Simulation summary

| formula | system | theory | remark | adsorption energy E_ads (negative = exothermic) [eV] |
|---|---|---|---|---|
| Cr(CO)6 on Ru(0001) with every fcc hollow filled by H | 0.99 intact molecules per nm² | r2SCAN+rVV10 | not checked against measurements | -0.45 |
| HNMe2 adsorbed on bare Si(100), with buckled dimers (p(2×2)) | 0.85 intact molecules per nm² | RPBE-D3//r2SCAN+rVV10 | the same calculation in r2SCAN+rVV10 missed its lab check | -1.65 |
| CO adsorbed on bare monoclinic HfO2(-111) | coverage 0.76 per nm², intact | ωB97M-V//r2SCAN+rVV10 | - | -0.54 |
| HNMe2 adsorbed on bare monoclinic ZrO2(-111) | coverage 0.75 per nm², intact | RPA+rSE@PBEsol//r2SCAN+rVV10 | not checked against measurements | -1.62 |